We ran r2SCAN+rVV10 on La1 O6 Sn1 Ta1 (space group P312) and found that its mass density is 6.98 g/cc, its signed distance to the hull of all other phases (positive above) is 80 meV atom⁻¹ and its cohesive energy is 6.63 eV/atom.
We ran r2SCAN+U on O6 Sc1 Ti3 (space group P1) and found that its mass density is 4.28 g/cc and its signed distance to the hull of all other phases (positive above) is 17 meV atom⁻¹.
When NaLi5Ba3Fe3Al3As8P (space group Pmmn) is calculated with DFT (PBEsol), the mass density is 4.81 g/cc, the signed distance to the hull of all other phases (positive above) is 69 meV atom⁻¹ and the density of states at the Fermi level is 0.28 per eV per atom.
When Hf3W2Tc4Zn (space group P4/mmm) is calculated with DFT (r2SCAN), the mass density is 13.77 g/cc, the signed distance to the hull of all other phases (positive above) is 47 meV atom⁻¹, the cohesive energy is 6.49 eV/atom and the density of states at the Fermi level is 0.30 per eV per atom.
When H5 Ir1 O4 Th3 (space group P4/mbm) is calculated with r2SCAN+rVV10, the mass density is 10.83 g/cc, the signed distance to the hull of all other phases (positive above) is 16 meV atom⁻¹ and the cohesive energy is 6.03 eV/atom.
When monoclinic strontium carbide is calculated with r2SCAN+rVV10, the mass density is 3.26 g/cc, the signed distance to the hull of all other phases (positive above) is 29 meV atom⁻¹ and the cohesive energy is 5.93 eV/atom. As measured, SrC2 (I4/mmm) has a density of 3.19 g/cm³ (pycnometry).
We ran r2SCAN+U on Li3 Mg1 Ni3 O8 Ru1 (space group P2) and found that its mass density is 5.13 g/cc and its signed distance to the hull of all other phases (positive above) is 16 meV atom⁻¹.
We ran r2SCAN+rVV10 on Bi2PdHfSe6 (space group P4/mmm) and found that its mass density is 7.45 g/cc, its signed distance to the hull of all other phases (positive above) is 329 meV atom⁻¹, its cohesive energy is 3.67 eV/atom and its density of states at the Fermi level is 0.15 per eV per atom.